{"formula": "cubic perovskite KPaO3", "case": "temperature: 1200", "xc": "PET-MAD corrected by r2SCAN, by classical dynamics at 300 K", "linear thermal expansivity at room temperature by molecular dynamics using an interatomic potential corrected by density functional theory [ppm/K]": 6.3}
{"formula": "K2P4O11", "sg": "Pba2", "xc": "DFT-r2SCAN", "volume [Å3/atom]": 15.4}
{"formula": "NaWN2", "sg": "P63/mmc", "xc": "DFT-r2SCAN", "maximum local magnetic moment [Bohr magnetons]": 0.20, "magnetization [T]": 0.00, "Fermi-level spin polarization magnitude [%]": 0.0, "energy of the lowest non-ferromagnetic order relative to the ferromagnetic state [meV per magnetic atom]": 0.0}
{"formula": "Hf4OsCu3", "sg": "No. 123", "xc": "DFT-PBE", "volume [Å3/atom]": 17.2}